Simulation summary

## Ru(cymene)(chd) adsorbed on Ru(0001) precovered with 0.6 cymene per nm², 1.59 nm² cell, chd: 1,3-cyclohexadiene, cymene: p-cymene
rev-vdW-DF2 results
remark: this method missed its lab check on clean surfaces
chemisorption or physisorption energy (negative if bound): -1.49 eV
adsorption energy difference from the bare surface (positive if weaker): 0.34 eV

## CF2/a-SiO2 (2.1 OSiMe3 nm⁻², 2.1 OH nm⁻²), 0.69 intact molecules per nm²
rev-vdW-DF2//r2SCAN+rVV10 results
remark: not checked against measurements; one small patch, and a learned potential made the glass; the surface is metastable, as it has a lower form; at best metastable, as a reacted form is lower in r2SCAN+rVV10
E_slab+ads − E_slab − E_ads,free: -0.25 eV

## Si(OEt)4 adsorbed on bare Si(100), with buckled dimers (p(2×2)), coverage 0.85 per nm², intact
r2SCAN+rVV10 results
remark: this method missed its lab check; at best metastable, as a reacted form is lower in r2SCAN+rVV10
E_slab+ads − E_slab − E_ads,free: -1.64 eV

## HCl adsorbed on fluorinated α-Al2O3(1-102), with 8.2 terminal F and 8.2 bridging F per nm², coverage 0.82 per nm², intact
ωB97M-V//r2SCAN+rVV10 results
remark: not checked against measurements; the surface is metastable, as it has a lower form
E_slab+ads − E_slab − E_ads,free: -0.25 eV

## TaF5 adsorbed on the hydroxylated monoclinic HfO2 (-111) surface (2.3 terminal OH/nm² and 2.3 bridging OH/nm²), 0.76 intact molecules per nm²
RPBE-D3//r2SCAN+rVV10 results
remark: not checked against measurements; partly dissociated, with a bond stretched by over 18%; distant slab atoms move, so it may depend on the cell's size; counts from the monomer, though the vapour can be largely dimers; a bond of the surface opens
E_slab+ads − E_slab − E_ads,free: -2.33 eV

## Si2H6 adsorbed on the Mo (111) facet
RPBE//rev-vdW-DF2 results
remark: the same calculation in rev-vdW-DF2 missed its lab check; some starts fell apart, so it may be short-lived
chemisorption or physisorption energy (negative if bound): -1.05 eV
formation energy ΔE_f with respect to gaseous SiH4 and H2: -0.93 eV